First-principles data

* Ca₂MgNi₃ in P6₃/mmc: r²SCAN+rVV10 density 4.55 g cm⁻³, formation energy ΔE_cp relative to the most competing phases 92 meV per atom, cohesive energy 3.52 eV/atom, density of states at the Fermi level 0.54 per eV per atom
* C15 ZrFe₂ in Fd-3m: DFT-r2SCAN density 7.53 g cm⁻³, formation energy ΔE_cp relative to the most competing phases -81 meV per atom, cohesive energy 5.21 eV/atom, density of states at the Fermi level 0.60 per eV per atom [expt.: density = 7.69 g/cm³]
* Ba2Lu2O4Te in Cmmm: DFT-PBE density 7.07 g cm⁻³, formation energy ΔE_cp relative to the most competing phases 91 meV per atom, cohesive energy 5.85 eV/atom
* H₄POCl in P1: r²SCAN+D4 density 1.53 g cm⁻³, formation energy ΔE_cp relative to the most competing phases 126 meV per atom
* Tl₃HgNbO₅ in Cm: r²SCAN+rVV10 density 9.45 g cm⁻³, formation energy ΔE_cp relative to the most competing phases 67 meV per atom, cohesive energy 4.32 eV/atom
* SrNd2O4 in Pnma: DFT-r2SCAN density 6.56 g cm⁻³, formation energy ΔE_cp relative to the most competing phases 25 meV per atom
* CsRu(PO₄)₂ in C2/m: DFT-r2SCAN density 3.79 g cm⁻³, formation energy ΔE_cp relative to the most competing phases 9 meV per atom, cohesive energy 5.03 eV/atom
* LaNiN in P4₂/mmc: DFT-PBE density 7.04 g cm⁻³, formation energy ΔE_cp relative to the most competing phases 17 meV per atom, cohesive energy 5.60 eV/atom, density of states at the Fermi level 0.45 per eV per atom
* MnFeO₄ in Cmmm: r²SCAN+U density 4.98 g cm⁻³, density of states at the Fermi level 0.31 per eV per atom
* OsSe₂ in Pa-3: DFT-r2SCAN density 10.84 g cm⁻³, formation energy ΔE_cp relative to the most competing phases -269 meV per atom, cohesive energy 4.66 eV/atom [expt.: cohesive energy = 4.42 eV per atom (heats of formation)]
* AgPtTe₄ in P-3m1: r²SCAN+rVV10 density 8.96 g cm⁻³, formation energy ΔE_cp relative to the most competing phases 62 meV per atom, cohesive energy 3.39 eV/atom, density of states at the Fermi level 0.57 per eV per atom
* body-centered cubic Nb: DFT-PBE density 8.50 g cm⁻³, cohesive energy 6.99 eV/atom, density of states at the Fermi level 1.51 per eV per atom [expt.: density = 8.57 g/cm³ (at STP), cohesive energy = 173 kcal/mol (bcc, heat of sublimation)]
* Sc4Rh7Si6 in I4/mmm: DFT-r2SCAN density 6.58 g cm⁻³, formation energy ΔE_cp relative to the most competing phases 112 meV per atom, cohesive energy 5.84 eV/atom, density of states at the Fermi level 0.45 per eV per atom
* Ga(SO4)F in C2/c: r²SCAN+rVV10 density 3.99 g cm⁻³, formation energy ΔE_cp relative to the most competing phases -12 meV per atom, cohesive energy 4.55 eV/atom
* LiMnP₂O₇ in C2: r²SCAN+U density 3.35 g cm⁻³, formation energy ΔE_cp relative to the most competing phases -17 meV per atom
* Fe₂PtCl₈ in C2/m: r²SCAN+U+rVV10 density 3.39 g cm⁻³, formation energy ΔE_cp relative to the most competing phases 137 meV per atom
* KPd₂InTe₄ in I-42m: DFT-r2SCAN density 5.86 g cm⁻³, cohesive energy 3.01 eV/atom, density of states at the Fermi level 0.29 per eV per atom
* Na₃Rh₈B₈ in C222, without spin polarization: DFT-r2SCAN density 5.87 g cm⁻³, cohesive energy 5.30 eV/atom, density of states at the Fermi level 0.26 per eV per atom
* ThTi2O6 in C2/c: DFT-r2SCAN density 6.43 g cm⁻³, formation energy ΔE_cp relative to the most competing phases 2 meV per atom, cohesive energy 7.21 eV/atom [expt.: density = 6.462 g/cm³ (α, synthetic, flux method, X-ray diffraction)]
* BaGe₆ in R-3c: DFT-r2SCAN density 5.41 g cm⁻³, formation energy ΔE_cp relative to the most competing phases 142 meV per atom, cohesive energy 3.74 eV/atom, density of states at the Fermi level 0.25 per eV per atom
* SCl₄ in P2/c: r²SCAN+D4 density 2.11 g cm⁻³, formation energy ΔE_cp relative to the most competing phases 89 meV per atom
* Ca2AuZnGe2 in Pmc21: DFT-r2SCAN density 6.52 g cm⁻³, formation energy ΔE_cp relative to the most competing phases 44 meV per atom, cohesive energy 3.46 eV/atom, density of states at the Fermi level 0.30 per eV per atom
* Si₁₆Sb₈As₃₀Te₉ in P-3: r²SCAN+rVV10 density 4.75 g cm⁻³, formation energy ΔE_cp relative to the most competing phases 41 meV per atom, cohesive energy 3.46 eV/atom
* La2Au3Sn6 in I4mm: DFT-r2SCAN density 9.19 g cm⁻³, formation energy ΔE_cp relative to the most competing phases 40 meV per atom, cohesive energy 3.96 eV/atom, density of states at the Fermi level 0.42 per eV per atom